LAK on r²SCAN geometries predicts that an O atom (neighbours Zn at 1.88 Å (which has 4 O), Zn at 1.92 Å (4 O), In at 2.11 Å (6 O); 3.79 Å from the defect) at an O vacancy holding one H (charge -1; as H on metal; the missing O was bonded to 2 In and 2 Zn; nearest metals Zn at 1.9 Å, In at 2.1 Å, In at 2.1 Å, Zn at 2.5 Å and In at 3.2 Å) in In-Ga-Zn oxide (amorphous, 5:1:6 metal atomic ratio) (remark: such values missed their lab check; a learned potential made the glass; it may ionize in a larger cell; metals trap two of the electrons, and in HSE06 such forms are almost never as stable as charge +1) has a NQCC C_Q for ¹⁷O of 3.68 MHz and a quadrupole asymmetry parameter η of 0.19. rev-vdW-DF2//r²SCAN+rVV10 gives HfCl4 adsorbed on a full inhibitor layer of thiophene (bound by thiophene → C4H4S*; 2.7 per nm²), less one molecule per cell, on clean tungsten (110) surface (lateral cell area: 1.48 nm²) (remark: not checked against measurements) an E_ads of the molecule (negative = bound) of -2.31 eV. DFT-HSE06 gives an O vacancy near the interface of HfO2/SiO2 on Si(001) (0.9 Å from the lower Si(001) interface (interface 4) into the amorphous SiO2, bonded to 2 Si atoms) (remark: one site in one model; a metastable level; not converged with the cell's size; this method missed its lab check) a thermodynamic transition level ε(+2/+1) relative to the Si valence band maximum of 0.29 eV, a (+2/+1) charge transition level below the CBM of Si of 0.84 eV, a Fermi level above the amorphous HfO2 VBM at which charge states +2 and +1 have equal formation energy of 3.50 eV, a (+2/+1) charge transition level below the CBM of amorphous HfO2 of 2.05 eV, a Fermi level above the amorphous SiO2 VBM at which charge states +2 and +1 have equal formation energy of 4.08 eV and a (+2/+1) charge transition level below the CBM of amorphous SiO2 of 3.40 eV. HISS + one-dimensional multiphonon theory with HSE06 coupling gives Ir in an interstitial position (Ir_i) in α-alumina (total spin moment of 0 μB in the -1 charge state and 1 μB in the -2 charge state) (remark: the same atoms are lower as another defect; one vibration describes it poorly; such values missed their lab check badly, and real capture can be far faster) an electron-capture cross section of the -1 charge state at room temperature, direct multiphonon process of 1.4e-20 cm².